Computed values

Compound & Symmetry & Method & Elastic constant C$_{11}$ [GPa] & Elastic constant C$_{12}$ [GPa] & Elastic constant C$_{13}$ [GPa] & Elastic constant C$_{22}$ [GPa] & Elastic constant C$_{23}$ [GPa] & Elastic constant C$_{33}$ [GPa] \\
\hline
Ca$_2$RhIrO$_6$ & C2/m & r²SCAN & 232 & 104 & 130 & 396 & 77.3 & 353 \\